First-principles data

Task: estimate the DFT-r2SCAN result for YSc5In2 (space group Pbam).
Answer: magnetization M 0.47 μB per atom

Task: estimate the DFT-r2SCAN result for Ti3VGa2 (space group P-3m1, No. 164).
Answer: magnetization M 0.09 μB per atom

Q: What does DFT-r2SCAN give for Cu3NiSe4 (space group P-43m, No. 215)?
A: The magnetization M is 0.00 μB per atom.

Task: estimate the DFT-r2SCAN result for CrPdAs (space group P-62m, No. 189).
Answer: magnetization M 1.06 μB per atom